Computed values

scalar-relativistic LDA gives a neutral Be atom interacting with a neutral Ni atom in vacuum (lowest electronic state found, classical scattering by the repulsive part of the potential, by centre-of-mass energy) (remark: not checked against measurements) a momentum-transfer cross section (at 100 eV) of 1.59 Å², a momentum-transfer cross section (at 300 eV) of 0.881 Å², a momentum-transfer cross section (at 1000 eV) of 0.374 Å² and a momentum-transfer cross section (at 3000 eV) of 0.149 Å².

scalar-relativistic CCSD(T) gives a neutral Al atom interacting with a neutral Nb atom in vacuum (lowest electronic state found, classical scattering by the repulsive part of the potential, by centre-of-mass energy) (remark: not checked against measurements; less sure, as one determinant describes the pair poorly) a momentum-transfer cross section (at 100 eV) of 3.77 Å², a momentum-transfer cross section (at 300 eV) of 2.18 Å², a momentum-transfer cross section (at 1000 eV) of 1.04 Å² and a momentum-transfer cross section (at 3000 eV) of 0.494 Å².

scalar-relativistic ωB97M-V gives a neutral Lu atom interacting with a neutral Pt atom in vacuum (lowest electronic state found, classical scattering by the repulsive part of the potential, by centre-of-mass energy) (remark: not checked against measurements) a momentum-transfer cross section (at 100 eV) of 5.14 Å², a momentum-transfer cross section (at 300 eV) of 3.50 Å², a momentum-transfer cross section (at 1000 eV) of 2.14 Å² and a momentum-transfer cross section (at 3000 eV) of 1.27 Å².

scalar-relativistic ωB97M-V predicts that a neutral P atom interacting with a neutral Kr atom in vacuum (lowest electronic state found, classical scattering by the repulsive part of the potential, by centre-of-mass energy) (remark: not checked against measurements) has a momentum-transfer cross section (at 100 eV) of 3.96 Å², a momentum-transfer cross section (at 300 eV) of 2.25 Å², a momentum-transfer cross section (at 1000 eV) of 1.07 Å² and a momentum-transfer cross section (at 3000 eV) of 0.502 Å².

scalar-relativistic r2SCAN gives a neutral He atom interacting with a neutral Se atom in vacuum (lowest electronic state found, classical scattering by the repulsive part of the potential, by centre-of-mass energy) (remark: not checked against measurements) a momentum-transfer cross section (at 100 eV) of 1.37 Å², a momentum-transfer cross section (at 300 eV) of 0.676 Å², a momentum-transfer cross section (at 1000 eV) of 0.253 Å² and a momentum-transfer cross section (at 3000 eV) of 0.0912 Å².

scalar-relativistic PBE0 gives a neutral Re atom interacting with a neutral Pb atom in vacuum (lowest electronic state found, classical scattering by the repulsive part of the potential, by centre-of-mass energy) (remark: not checked against measurements) a momentum-transfer cross section (at 100 eV) of 6.04 Å², a momentum-transfer cross section (at 300 eV) of 3.95 Å², a momentum-transfer cross section (at 1000 eV) of 2.32 Å² and a momentum-transfer cross section (at 3000 eV) of 1.35 Å².

scalar-relativistic ωB97M-V gives a neutral Li atom interacting with a neutral Te atom in vacuum (lowest electronic state found, classical scattering by the repulsive part of the potential, by centre-of-mass energy) (remark: not checked against measurements) a momentum-transfer cross section (at 100 eV) of 2.27 Å², a momentum-transfer cross section (at 300 eV) of 1.20 Å², a momentum-transfer cross section (at 1000 eV) of 0.502 Å² and a momentum-transfer cross section (at 3000 eV) of 0.200 Å².

scalar-relativistic PBE0 gives a neutral Be atom interacting with a neutral W atom in vacuum (lowest electronic state found, classical scattering by the repulsive part of the potential, by centre-of-mass energy) (remark: not checked against measurements) a momentum-transfer cross section (at 100 eV) of 2.35 Å², a momentum-transfer cross section (at 300 eV) of 1.33 Å², a momentum-transfer cross section (at 1000 eV) of 0.621 Å² and a momentum-transfer cross section (at 3000 eV) of 0.274 Å².

scalar-relativistic MP2 gives a neutral Ar atom interacting with a neutral Ti atom in vacuum (lowest electronic state found, classical scattering by the repulsive part of the potential, by centre-of-mass energy) (remark: not checked against measurements) a momentum-transfer cross section (at 100 eV) of 3.44 Å² and a momentum-transfer cross section (at 300 eV) of 1.95 Å².

scalar-relativistic MP2 gives an isolated pair of neutral Be and Si atoms (lowest electronic state found, classical scattering by the repulsive part of the potential, by centre-of-mass energy) (remark: not checked against measurements) a momentum-transfer cross section (at 100 eV) of 1.58 Å², a momentum-transfer cross section (at 300 eV) of 0.757 Å², a momentum-transfer cross section (at 1000 eV) of 0.285 Å² and a momentum-transfer cross section (at 3000 eV) of 0.0900 Å².

scalar-relativistic PBE0 gives a neutral Ni atom interacting with a neutral La atom in vacuum (lowest electronic state found, classical scattering by the repulsive part of the potential, by centre-of-mass energy) (remark: not checked against measurements) a momentum-transfer cross section (at 100 eV) of 4.06 Å², a momentum-transfer cross section (at 300 eV) of 2.69 Å², a momentum-transfer cross section (at 1000 eV) of 1.55 Å² and a momentum-transfer cross section (at 3000 eV) of 0.829 Å².

scalar-relativistic r2SCAN predicts that an isolated pair of neutral Ge and Lu atoms (lowest electronic state found, classical scattering by the repulsive part of the potential, by centre-of-mass energy) (remark: not checked against measurements) has a momentum-transfer cross section (at 100 eV) of 4.53 Å², a momentum-transfer cross section (at 300 eV) of 2.89 Å², a momentum-transfer cross section (at 1000 eV) of 1.64 Å² and a momentum-transfer cross section (at 3000 eV) of 0.921 Å².

scalar-relativistic r2SCAN predicts that an isolated pair of neutral S and Ba atoms (lowest electronic state found, classical scattering by the repulsive part of the potential, by centre-of-mass energy) (remark: not checked against measurements) has a momentum-transfer cross section (at 100 eV) of 4.76 Å², a momentum-transfer cross section (at 300 eV) of 2.82 Å², a momentum-transfer cross section (at 1000 eV) of 1.37 Å² and a momentum-transfer cross section (at 3000 eV) of 0.657 Å².

scalar-relativistic Hartree-Fock gives an isolated pair of neutral Rb and Sn atoms (lowest electronic state found, classical scattering by the repulsive part of the potential, by centre-of-mass energy) (remark: not checked against measurements) a momentum-transfer cross section (at 100 eV) of 5.47 Å², a momentum-transfer cross section (at 300 eV) of 3.30 Å², a momentum-transfer cross section (at 1000 eV) of 1.82 Å² and a momentum-transfer cross section (at 3000 eV) of 0.952 Å².

scalar-relativistic ωB97M-V gives a neutral Mg atom interacting with a neutral I atom in vacuum (lowest electronic state found, classical scattering by the repulsive part of the potential, by centre-of-mass energy) (remark: not checked against measurements) a momentum-transfer cross section (at 100 eV) of 4.01 Å², a momentum-transfer cross section (at 300 eV) of 2.33 Å², a momentum-transfer cross section (at 1000 eV) of 1.18 Å² and a momentum-transfer cross section (at 3000 eV) of 0.550 Å².

scalar-relativistic ωB97M-V predicts that an isolated pair of neutral Ga and Kr atoms (lowest electronic state found, classical scattering by the repulsive part of the potential, by centre-of-mass energy) (remark: not checked against measurements) has a momentum-transfer cross section (at 100 eV) of 4.18 Å², a momentum-transfer cross section (at 300 eV) of 2.51 Å², a momentum-transfer cross section (at 1000 eV) of 1.39 Å² and a momentum-transfer cross section (at 3000 eV) of 0.722 Å².

scalar-relativistic Hartree-Fock predicts that an isolated pair of neutral Nb and Hg atoms (lowest electronic state found, classical scattering by the repulsive part of the potential, by centre-of-mass energy) (remark: not checked against measurements) has a momentum-transfer cross section (at 100 eV) of 5.50 Å², a momentum-transfer cross section (at 300 eV) of 3.51 Å², a momentum-transfer cross section (at 1000 eV) of 2.04 Å² and a momentum-transfer cross section (at 3000 eV) of 1.13 Å².

scalar-relativistic PBE0 gives a single gas-phase pair of neutral Sr atoms (lowest electronic state found, classical scattering by the repulsive part of the potential, by centre-of-mass energy) (remark: not checked against measurements) a momentum-transfer cross section (at 100 eV) of 5.29 Å², a momentum-transfer cross section (at 300 eV) of 3.14 Å², a momentum-transfer cross section (at 1000 eV) of 1.60 Å² and a momentum-transfer cross section (at 3000 eV) of 0.831 Å².

scalar-relativistic LDA predicts that a neutral Y atom interacting with a neutral Zr atom in vacuum (lowest electronic state found, classical scattering by the repulsive part of the potential, by centre-of-mass energy) (remark: not checked against measurements) has a momentum-transfer cross section (at 100 eV) of 4.82 Å², a momentum-transfer cross section (at 300 eV) of 3.07 Å², a momentum-transfer cross section (at 1000 eV) of 1.65 Å² and a momentum-transfer cross section (at 3000 eV) of 0.856 Å².

scalar-relativistic MP2 gives a neutral I atom interacting with a neutral Re atom in vacuum (lowest electronic state found, classical scattering by the repulsive part of the potential, by centre-of-mass energy) (remark: not checked against measurements) a momentum-transfer cross section (at 100 eV) of 5.87 Å², a momentum-transfer cross section (at 300 eV) of 3.81 Å², a momentum-transfer cross section (at 1000 eV) of 2.17 Å² and a momentum-transfer cross section (at 3000 eV) of 1.22 Å².

scalar-relativistic Hartree-Fock gives an isolated pair of neutral Cl and Tl atoms (lowest electronic state found, classical scattering by the repulsive part of the potential, by centre-of-mass energy) (remark: not checked against measurements) a momentum-transfer cross section (at 100 eV) of 4.59 Å², a momentum-transfer cross section (at 300 eV) of 2.79 Å², a momentum-transfer cross section (at 1000 eV) of 1.51 Å² and a momentum-transfer cross section (at 3000 eV) of 0.770 Å².

scalar-relativistic MP2 predicts that a neutral Ar atom interacting with a neutral Rh atom in vacuum (lowest electronic state found, classical scattering by the repulsive part of the potential, by centre-of-mass energy) (remark: not checked against measurements; less sure, as one determinant describes the pair poorly) has a momentum-transfer cross section (at 100 eV) of 3.82 Å², a momentum-transfer cross section (at 300 eV) of 2.38 Å², a momentum-transfer cross section (at 1000 eV) of 1.29 Å² and a momentum-transfer cross section (at 3000 eV) of 0.629 Å².

scalar-relativistic CCSD(T) predicts that a neutral Mg atom interacting with a neutral Sb atom in vacuum (lowest electronic state found, classical scattering by the repulsive part of the potential, by centre-of-mass energy) (remark: not checked against measurements; less sure, as one determinant describes the pair poorly) has a momentum-transfer cross section (at 100 eV) of 3.80 Å², a momentum-transfer cross section (at 300 eV) of 2.28 Å² and a momentum-transfer cross section (at 1000 eV) of 1.14 Å².

scalar-relativistic CCSD(T) gives a neutral In atom interacting with a neutral I atom in vacuum (lowest electronic state found, classical scattering by the repulsive part of the potential, by centre-of-mass energy) (remark: not checked against measurements) a momentum-transfer cross section (at 100 eV) of 5.66 Å² and a momentum-transfer cross section (at 300 eV) of 3.68 Å².